{"formula": "(100) Gd₇Rh₁₇ surface", "sg": "No. 215", "xc": "DFT (r2SCAN)", "E_vac − E_F [eV]": 3.99}
{"formula": "BeWO₄", "sg": "No. 216", "xc": "G0W0@r²SCAN, before the exciton", "calculated G₀W₀ quasiparticle gap (excitonic effects neglected) [eV]": 7.96}
{"formula": "LaPrSn₆", "sg": "No. 225", "xc": "DFT (r2SCAN)", "ρ_calc [g/cm³]": 7.50, "energy above the convex hull of competing phases [meV atom⁻¹]": 19, "electronic DOS g(E_F) [per eV per atom]": 0.69}
{"formula": "LiSn₂O₃(OH)₃", "sg": "No. 8", "xc": "hybrid DFT (HSE06)", "calculated direct band gap [eV]": 4.90}
{"formula": "In₃Zr₉N₁₀", "sg": "No. 166", "xc": "DFT (r2SCAN)", "magnetic moment per atom [μB per atom]": 0.00}
{"formula": "Sr2TiGeO6", "sg": "Fm-3m", "xc": "DFT (r2SCAN)", "donor level depth E_C − E_D (hydrogenic model) [meV]": 71.86, "orbit radius of a donor electron in the hydrogenic model [angstrom]": 2.8, "effective static dielectric constant seen by a point charge": 36.1}
{"formula": "Al2V4O13", "sg": "P-1", "xc": "DFT (r2SCAN)", "G [GPa]": 46, "Young's modulus E [GPa]": 112}
{"formula": "K₂W₇S₁₆", "sg": "No. 7", "xc": "hybrid DFT (HSE06)", "calculated band gap [eV]": 2.32}
{"formula": "(110) KPb₁₄MoS₁₆ surface", "sg": "No. 139", "xc": "r²SCAN+rVV10", "specific surface energy [J/m²]": 0.40}
{"formula": "Cu16Al15AsTe16S16", "sg": "P1", "case": "no spin", "xc": "B3LYP", "calculated band gap [eV]": 2.28}
{"formula": "(201) Mn₃Ga₄ surface", "sg": "No. 12", "xc": "DFT (r2SCAN)", "specific surface energy [J/m²]": 1.21}
{"formula": "LiGdMg₂Mo₆O₁₆", "sg": "No. 156", "xc": "r²SCAN+U", "G [GPa]": 63, "Young's modulus E [GPa]": 165}
{"formula": "NiCo₇Sn₁₁Sb₂Te₁₁", "sg": "No. 2", "xc": "DFT (r2SCAN)", "magnetic moment per atom [μB per atom]": 0.00}
{"formula": "ZnInGaSnAs₂P₂", "sg": "No. 113", "xc": "DD-RSH-CAM with spin-orbit coupling", "calculated band gap [eV]": 1.24}
{"formula": "KNaBa2B12Se2", "sg": "C2221", "xc": "DFT (r2SCAN)", "G [GPa]": 48, "Young's modulus E [GPa]": 118}
{"formula": "Ba2ZnGaPO3", "sg": "P4/nmm", "xc": "HSE06+D3", "calculated direct band gap [eV]": 1.32, "ρ_calc [g/cm³]": 6.24}
{"formula": "CaHf₄O₉", "sg": "No. 1", "case": "spin-unpolarized", "xc": "DFT (r2SCAN)", "cell volume per atom [Å³/atom]": 11.9}
{"formula": "Ba2RhTaO6", "sg": "Fm-3m", "xc": "DFT (r2SCAN)", "bulk modulus B_0 [GPa]": 178}
{"formula": "In₂SeS₂", "sg": "No. 9", "xc": "r²SCAN+rVV10", "cell volume per atom [Å³/atom]": 26.4}
{"formula": "IrSi₆₄", "sg": "No. 166", "xc": "DFT (r2SCAN)", "cell volume per atom [Å³/atom]": 20.0}
{"formula": "rock salt PbSe", "xc": "HSE06 with spin-orbit coupling", "calculated band gap [eV]": 0.15, "measured": "band gap 0.28 eV (cubic)"}
{"formula": "In₃Al₃SiS₈", "sg": "No. 16", "xc": "r²SCAN+rVV10", "cell volume per atom [Å³/atom]": 23.4}
{"formula": "LaTh₂ON₃", "sg": "No. 166", "xc": "r²SCAN+rVV10", "ρ_calc [g/cm³]": 9.25, "energy above the convex hull of competing phases [meV atom⁻¹]": 10, "cohesive energy [eV/atom]": 7.19}
{"formula": "La4Ni3Ir", "sg": "Pm", "xc": "DFT (r2SCAN)", "cell volume per atom [Å³/atom]": 23.2}